First-principles data

Task: estimate the DFT (r2SCAN) result for NiSnF6 (R-3) (uniaxially strained by -1% along [0001]).
Answer: net magnetization 0.25 μB/atom

Q: What does DFT (r2SCAN) give for Sr6Se3TeS2 (C2/m) (in the Ba6Se3TeS2 lattice)?
A: The frequency of the lowest Γ-point optical mode (negative values denote imaginary frequencies) is 21.29 1/cm.

Task: estimate the DFT (LDA) result for PbCdSnS3 (P3m1).
Answer: computed lowest direct bandgap 0.261 eV

Q: What does hybrid DFT (HSE06) give for HfSi3CGe3 (R3m)?
A: The average volume per atom is 19.7 Å³ per atom.

Task: estimate the MACE-MPA-0 (machine-learned potential) result for Ga2AlBP4 (Amm2).
Answer: E_f -0.28 eV/atom

Q: What does hybrid DFT (HSE06) give for In4GaN4Sb (R3m)?
A: The computed Eg is 0.00 eV.

Q: What does hybrid DFT (HSE06) give for In4AlAs5 (I-4m2) (in the In4AlP5 lattice)?
A: The computed Eg is 1.40 eV.

Task: estimate the DFT (LDA) result for Sn2GeSiO8 (Cmmm).
Answer: E_f -2.21 eV/atom